Simulation summary

compound & space group & method & remark & formation energy [eV/atom] \\
\hline
SbVO4 & I-4m2 & PBEsol & not the ground state & -1.8 \\